[the Boltzmann equation for a metal (on r2SCAN's electron-phonon coupling, with PBEsol's spin-orbit correction)] ScHf₂N₂ (Immm, #71): electron mean free path λ (300 K) = 4.4 nm, intrinsic (phonon-limited) resistivity ρ at 300 K = 36.54 μΩ-cm, r2SCAN resistivity of a square wire of width 8 nm at 300 K, including any spin-orbit correction = 36.6 μΩ-cm, Drude relaxation time at 300 K (r2SCAN, with any spin-orbit correction) = 7.3 fs, ratio of worst-direction to best-direction resistivity in r2SCAN, after any SOC correction = 1.81, r2SCAN electron-phonon resistivity at 300 K in the lowest-resistivity direction, including any SOC correction = 26.98 μΩ-cm
[r2SCAN+U] Mn₃Fe₄(PO₄)₆ (P1̄, #2): formation enthalpy = -2.30 eV/atom
[r2SCAN+rVV10] Sr2AuBi (Fm-3m), (331) surface: surface energy = 0.67 J m⁻²
[first-order quasi-harmonic phonons in HSE06 (with r2SCAN's k-mesh correction)] CdAlSbTe (R3m, #160): quasi-harmonic atomic volume at 300 K (HSE06) = 32.16 Å³ per atom, fraction of the positive contribution to thermal expansion canceled by modes with negative Grüneisen parameters at 300 K (HSE06) = 32 %
[r2SCAN] VFe₄Co(116) surface (P4/mmm, #123): surface energy = 2.83 J m⁻²
[HSE06] In₂AlSb₃ (I4̄m2, #119): lattice thermal conductivity along the most conductive direction at 300 K from the Boltzmann transport equation with HSE06 = 15.50 W m-1 K-1
[r2SCAN+D4] Bi₈Te₃ (R3̄m, #166): magnetic moment = 0.00 μB per atom
[r2SCAN+rVV10] NaBiO₃ (Pnma, #62): formation enthalpy = -1.30 eV/atom
[r2SCAN] NaCaBO₃ (Pc, #7): crystallographic density Dx = 2.82 g cm⁻³, ΔE vs. competing phases = -18 meV per atom, cohesive energy per atom = 5.76 eV/atom
[HSE06] Cd₂GeO₄ (Pnma, #62): low-frequency dielectric constant = 7.2
[the Boltzmann equation for a metal (r2SCAN, scaled by Ziman's formula, with PBEsol's spin-orbit correction)] Ta5Re3 (Im-3m), spin-orbit: if heavy: Ziman resistivity ρe-ph at T = 77 K (r²SCAN plus SOC correction, if any) = 1.06 μΩ-cm
[r2SCAN+rVV10] chalcopyrite LiGaTe₂: crystallographic density Dx = 4.65 g cm⁻³, ΔE vs. competing phases = -20 meV per atom, cohesive energy per atom = 3.12 eV/atom